{"compound": "MgSnO3", "space_group": "R32", "method": "HSE06@PBE", "theoretical smallest direct gap [eV]": 4.042}
{"compound": "Ac2HfN2S2", "space_group": "I4/mmm, no. 139", "system": "-1.5% uniaxial strain along [001]", "method": "HSE06", "theoretical smallest direct gap [eV]": 2.081, "harmonic average of the effective mass of holes over crystal directions [m0]": 0.375, "E(ε) − E(0) [meV atom⁻¹]": 2.426, "stress along the uniaxial loading direction (positive for tension) [GPa]": -2.590}